Computed values

Mn3FeNi2 in P4/mmm, +3% biaxial strain in the (110) plane by SevenNet-l3i5 (machine-learned potential) => strain energy E$_{s}$ 24.50 meV/atom, average in-plane normal stress (+ tensile, − compressive) 10.30 GPa
ordered Mg$_{0.5}$Zn$_{0.5}$O in No. 123, -1% uniaxial strain along [110] by SCAN+rVV10 => strain energy E$_{s}$ 0.777 meV/atom, uniaxial stress (tension positive) -2.603 GPa